Computed values

Calculations on CdZn3SSe3 in P3m1 (on the lattice of MgZn3SSe3) with DFT (r2SCAN) yield an average nearest-neighbor distance of 2.415 Å and a mean Cd-site bond distance (CN = 4) of 2.580 Å. With DFT (r2SCAN), we obtain for Al5As3Sb2 in R3m (on the lattice of Ga5As3Sb2) an average nearest-neighbor distance of 2.493 Å and a mean Al-site bond distance (CN = 4) of 2.540 Å. Calculations on YSF in P-6m2 (on the lattice of YSeF) with DFT (r2SCAN) yield an average nearest-neighbor distance of 2.545 Å and a mean S-site bond distance (CN = 12) of 3.045 Å. With DFT (r2SCAN), we obtain for rock-salt AgCl in Fm-3m (+1.6% uniaxial strain along [111], other dimensions held) an average nearest-neighbor distance of 2.787 Å, a distance from chlorine to the closest atom in its first coordination shell of 2.787 Å and a first-shell Cl bond distance (max.) of 2.787 Å. Calculations on TiV2CN2 in P-3m1 (on the lattice of TiNb2CN2) with DFT (r2SCAN) yield an average nearest-neighbor distance of 2.140 Å and a mean V-site bond distance (CN = 6) of 2.206 Å. Calculations on Cd3Sc3Sb3SeS2 in Cm (on the lattice of Cd3Sc3As3SeS2) with hybrid DFT (HSE06) yield an average nearest-neighbor distance of 2.608 Å and a mean Sb-site bond distance (CN = 4) of 2.815 Å. With DFT (r2SCAN), we obtain for Ca2AgCd in P4/mmm (on the lattice of Ca2AgIn) an average nearest-neighbor distance of 3.264 Å and a mean Cd-site bond distance (CN = 8) of 3.264 Å. Calculations on VZnSe2 in P-4m2 (on the lattice of VMnSe2) with rVV10 yield an average nearest-neighbor distance of 2.529 Å and a mean Zn-site bond distance (CN = 8) of 2.549 Å. Calculations on KNaMg2Ge4O10F2 in C2/m (on the lattice of KNaMg2Si4O10F2) with DFT (r2SCAN) yield an average nearest-neighbor distance of 1.841 Å and a mean Ge-site bond distance (CN = 4) of 1.736 Å. With DFT (r2SCAN), we obtain for HfV2Al4 in I4/mmm (on the lattice of HfV2Ga4) an average nearest-neighbor distance of 2.569 Å and a mean Al-site bond distance (CN = 9) of 2.653 Å. Calculations on Ti3Mo3C4N2 in P4mm (on the lattice of Ti3Ta3C4N2) with DFT (r2SCAN) yield an average nearest-neighbor distance of 2.143 Å and a mean Mo-site bond distance (CN = 6) of 2.190 Å. With DFT (r2SCAN), we obtain for Fe2Co3Sn in P-3m1 (on the lattice of Fe2Co3Ge) an average nearest-neighbor distance of 2.398 Å and a mean Sn-site bond distance (CN = 8) of 2.499 Å. With DFT (r2SCAN), we obtain for MgPbC4N4S4 in I-4 (on the lattice of MgHgC4N4S4) an average nearest-neighbor distance of 1.485 Å and a mean Pb-site bond distance (CN = 4) of 2.886 Å. With r²SCAN+D3(BJ), we obtain for MgAl2SnO6 in P-3m1 (on the lattice of MgGa2SnO6) an average nearest-neighbor distance of 1.888 Å and a mean Al-site bond distance (CN = 4) of 1.837 Å. With DFT (r2SCAN), we obtain for ScIn3 in I4/mmm (on the lattice of YIn3) an average nearest-neighbor distance of 3.155 Å and a mean Sc-site bond distance (CN = 12) of 3.293 Å. Calculations on ReRh2 in Cmcm (+2% biaxial strain in the (010) plane, other dimensions held) with DFT (r2SCAN) yield an average nearest-neighbor distance of 2.688 Å, a distance from rhenium to the closest atom in its first coordination shell of 2.690 Å and a first-shell Re bond distance (max.) of 2.757 Å.